Crystal & Symmetry & Method & Remark & Energy of mixing from NaLiS2 and NaLiSe2 in the P3m1 structure [meV/atom] \\
\hline
NaLiSeS & P3m1 & GGA-PBE & doubtful: the cell and its end members may not have kept one structure & 11.81 \\